[r2SCAN+rVV10 and r2SCAN] BeSb2Si (I-42d, No. 122): largest shear thickness coupling k2 = 0.1 %, largest clamped film e31f = 0.09 C/m², largest harvesting figure = 0.07 GPa
[r²SCAN] Mg2S4SeZn3 (I-4m2, No. 119): largest shear thickness coupling k2 = 2.6 %, largest clamped film e31f = 0.26 C/m², largest harvesting figure = 1.0 GPa
[r²SCAN] Ag2F6Hf (P-62m, No. 189): largest shear thickness coupling k2 = 8.3 %, largest clamped film e31f = 0.53 C/m², largest harvesting figure = 4.3 GPa
[r²SCAN] Al2Cu2S3Se (C2, No. 5): largest shear thickness coupling k2 = 0.4 %, largest clamped film e31f = 0.12 C/m², largest harvesting figure = 0.2 GPa
[r2SCAN and HSE06] CoCr2Se3S (Cm): largest shear thickness coupling k2 = 0.1 %, largest clamped film e31f = 0.12 C/m², largest harvesting figure = 0.1 GPa
[r2SCAN+rVV10 and r2SCAN] BaPdTe (I41md, No. 109): largest shear thickness coupling k2 = 2.0 %, largest clamped film e31f = 0.43 C/m², largest harvesting figure = 1.3 GPa
[r²SCAN] AlAs8Ga7 (F-43m, No. 216): largest shear thickness coupling k2 = 0.7 %, largest clamped film e31f = 0.22 C/m², largest harvesting figure = 0.4 GPa
[r²SCAN] LiO5TeV (P212121, No. 19): largest shear thickness coupling k2 = 7.4 %, largest clamped film e31f = 0.77 C/m², largest harvesting figure = 3.2 GPa